Simulation summary

When La3Si2O8F (C2/c, No. 15) (at a temperature of 600 K) is calculated with DFT-r2SCAN, the frequency below which phonons contribute 50% of κL is 52 cm⁻¹ and the frequency below which phonons contribute 90% of κL is 471 cm⁻¹.

When Cu2Cr3GeS8 (R-3m) (at 600 K) is calculated with DFT-r2SCAN, the frequency below which phonons contribute 50% of κL is 46 cm⁻¹ and the frequency below which phonons contribute 90% of κL is 98 cm⁻¹.

We ran r²SCAN+rVV10 on α-MoO3 (Pnma) (at 600 K) and found that its frequency below which phonons contribute 50% of κL is 98 cm⁻¹ and its frequency below which phonons contribute 90% of κL is 829 cm⁻¹.

We ran r²SCAN+rVV10 on CaYAgTe3 (Pnma, No. 62) (at a temperature of 300 K) and found that its frequency below which phonons contribute 50% of κL is 25 cm⁻¹ and its frequency below which phonons contribute 90% of κL is 94 cm⁻¹.

When Mg2SnSiN4 (I-42m) (at 600 K) is calculated with DFT-r2SCAN, the frequency below which phonons contribute 50% of κL is 91 cm⁻¹ and the frequency below which phonons contribute 90% of κL is 291 cm⁻¹.

When Ba2TaWO6 (Fm-3m, No. 225) (at a temperature of 300 K) is calculated with r²SCAN+U, the frequency below which phonons contribute 50% of κL is 84 cm⁻¹ and the frequency below which phonons contribute 90% of κL is 227 cm⁻¹.

When Sr2GaSbSe5 (Cmc21) (at 600 K) is calculated with r²SCAN+rVV10, the frequency below which phonons contribute 50% of κL is 34 cm⁻¹ and the frequency below which phonons contribute 90% of κL is 111 cm⁻¹.

When V3WSe8 (Cm, No. 8) (at a temperature of 300 K) is calculated with r²SCAN+rVV10, the frequency below which phonons contribute 50% of κL is 58 cm⁻¹ and the frequency below which phonons contribute 90% of κL is 103 cm⁻¹.

When LaFe3(BO3)4 (R32) (at 600 K) is calculated with r²SCAN+U, the frequency below which phonons contribute 50% of κL is 91 cm⁻¹ and the frequency below which phonons contribute 90% of κL is 257 cm⁻¹.

We ran r²SCAN+rVV10 on RbKHg2As2 (P-3m1, No. 164) (at a temperature of 300 K) and found that its frequency below which phonons contribute 50% of κL is 36 cm⁻¹ and its frequency below which phonons contribute 90% of κL is 118 cm⁻¹.

When FeScF6 (R-3, No. 148) (at a temperature of 300 K) is calculated with r²SCAN+U, the frequency below which phonons contribute 50% of κL is 93 cm⁻¹ and the frequency below which phonons contribute 90% of κL is 350 cm⁻¹.

We ran DFT-r2SCAN on SrTaAsO6 (P312, No. 149) (at a temperature of 600 K) and found that its frequency below which phonons contribute 50% of κL is 58 cm⁻¹ and its frequency below which phonons contribute 90% of κL is 155 cm⁻¹.

When NiAs-type PtSn (P63/mmc) (at 600 K) is calculated with DFT-r2SCAN, the frequency below which phonons contribute 50% of κL is 41 cm⁻¹ and the frequency below which phonons contribute 90% of κL is 101 cm⁻¹.

We ran DFT-r2SCAN on ErBi2O4I (P4/mmm, No. 123) (at a temperature of 300 K) and found that its frequency below which phonons contribute 50% of κL is 64 cm⁻¹ and its frequency below which phonons contribute 90% of κL is 287 cm⁻¹.

We ran DFT-r2SCAN on Li4TaNb3O12 (R3, No. 146) (at a temperature of 300 K) and found that its frequency below which phonons contribute 50% of κL is 78 cm⁻¹ and its frequency below which phonons contribute 90% of κL is 190 cm⁻¹.

We ran DFT-r2SCAN on zinc orthosilicate (Zn2SiO4) (I-42m, No. 121) (at a temperature of 300 K) and found that its frequency below which phonons contribute 50% of κL is 57 cm⁻¹ and its frequency below which phonons contribute 90% of κL is 116 cm⁻¹.

We ran DFT-r2SCAN on Hf3ZrO8 (I-42m, No. 121) (at a temperature of 300 K) and found that its frequency below which phonons contribute 50% of κL is 187 cm⁻¹ and its frequency below which phonons contribute 90% of κL is 506 cm⁻¹.

When double perovskite LiBa2ReO6 (Fm-3m) (at 300 K) is calculated with DFT-r2SCAN, the frequency below which phonons contribute 50% of κL is 63 cm⁻¹ and the frequency below which phonons contribute 90% of κL is 350 cm⁻¹.

When DySI (Pmmn, No. 59) (at a temperature of 300 K) is calculated with r²SCAN+rVV10, the frequency below which phonons contribute 50% of κL is 54 cm⁻¹ and the frequency below which phonons contribute 90% of κL is 228 cm⁻¹.

We ran r²SCAN+U on NiScF6 (R-3, No. 148) (at a temperature of 300 K) and found that its frequency below which phonons contribute 50% of κL is 75 cm⁻¹ and its frequency below which phonons contribute 90% of κL is 319 cm⁻¹.

When ZnGa2SeS3 (P1) (at 600 K) is calculated with DFT-r2SCAN, the frequency below which phonons contribute 50% of κL is 47 cm⁻¹ and the frequency below which phonons contribute 90% of κL is 77 cm⁻¹.

We ran r²SCAN+rVV10 on Ca2GeS4 (Pnma) (at 600 K) and found that its frequency below which phonons contribute 50% of κL is 45 cm⁻¹ and its frequency below which phonons contribute 90% of κL is 126 cm⁻¹.

When LaY(AsO4)2 (I-4, No. 82) (at a temperature of 300 K) is calculated with DFT-r2SCAN, the frequency below which phonons contribute 50% of κL is 76 cm⁻¹ and the frequency below which phonons contribute 90% of κL is 196 cm⁻¹.

We ran r²SCAN+rVV10 on K2LaCl5 (Pnma, No. 62) (at a temperature of 300 K) and found that its frequency below which phonons contribute 50% of κL is 32 cm⁻¹ and its frequency below which phonons contribute 90% of κL is 98 cm⁻¹.

We ran DFT-r2SCAN on alpha-gallium(III) fluoride (at a temperature of 300 K) and found that its frequency below which phonons contribute 50% of κL is 82 cm⁻¹ and its frequency below which phonons contribute 90% of κL is 218 cm⁻¹.

When CuPt-type InGaAs2 (at a temperature of 600 K) is calculated with r²SCAN+rVV10, the frequency below which phonons contribute 50% of κL is 45 cm⁻¹ and the frequency below which phonons contribute 90% of κL is 105 cm⁻¹.

When half-Heusler GdPtSb (at a temperature of 600 K) is calculated with DFT-r2SCAN, the frequency below which phonons contribute 50% of κL is 45 cm⁻¹ and the frequency below which phonons contribute 90% of κL is 141 cm⁻¹.

We ran r²SCAN+rVV10 on Sr3In2As4 (C2/c, No. 15) (at a temperature of 600 K) and found that its frequency below which phonons contribute 50% of κL is 32 cm⁻¹ and its frequency below which phonons contribute 90% of κL is 119 cm⁻¹.

We ran DFT-r2SCAN on ZnBeSe2 (Pna21, No. 33) (at a temperature of 600 K) and found that its frequency below which phonons contribute 50% of κL is 48 cm⁻¹ and its frequency below which phonons contribute 90% of κL is 145 cm⁻¹.

When ScP5 (P21/m) (at 600 K) is calculated with DFT-r2SCAN, the frequency below which phonons contribute 50% of κL is 90 cm⁻¹ and the frequency below which phonons contribute 90% of κL is 185 cm⁻¹.

We ran DFT-r2SCAN on zinc selenate (ZnSeO4) (Cmcm, No. 63) (at a temperature of 600 K) and found that its frequency below which phonons contribute 50% of κL is 67 cm⁻¹ and its frequency below which phonons contribute 90% of κL is 237 cm⁻¹.

We ran r²SCAN+rVV10 on Cs2Nb3O5Cl7 (C2/c, No. 15) (at a temperature of 300 K) and found that its frequency below which phonons contribute 50% of κL is 199 cm⁻¹ and its frequency below which phonons contribute 90% of κL is 727 cm⁻¹.